compound, symmetry, system, method, result
TcCuO4, "I-4, No. 82", -, r²SCAN+rVV10, density 4.16 g/cm³; energy above competing phases 68 meV/atom; cohesive energy 4.93 eV/atom
BaOsO5, Cm, no spin, r²SCAN+rVV10, density 6.21 g/cm³; cohesive energy 5.29 eV/atom
alpha-niobium oxyphosphate, -, -, DFT (r2SCAN), density 4.00 g/cm³; energy above competing phases -37 meV/atom; cohesive energy 6.12 eV/atom
ilmenite-type MgNaCl3, -, -, r²SCAN+rVV10, density 2.29 g/cm³; energy above competing phases 5 meV/atom; cohesive energy 3.57 eV/atom
ScPd2Si2, I4/mmm, -, DFT (r2SCAN), density 6.52 g/cm³; energy above competing phases -4 meV/atom; cohesive energy 5.15 eV/atom; states at Fermi level 0.52 per eV per atom
calcium metavanadate, "C2/m, No. 12", -, DFT (r2SCAN), density 3.10 g/cm³; energy above competing phases -12 meV/atom; cohesive energy 5.98 eV/atom
Rh2NbScAs2, "P21/m, No. 11", -, DFT (PBEsol), density 8.83 g/cm³; states at Fermi level 0.29 per eV per atom
RbBF4, Pnma, -, DFT (r2SCAN), density 3.15 g/cm³; energy above competing phases -299 meV/atom; cohesive energy 5.00 eV/atom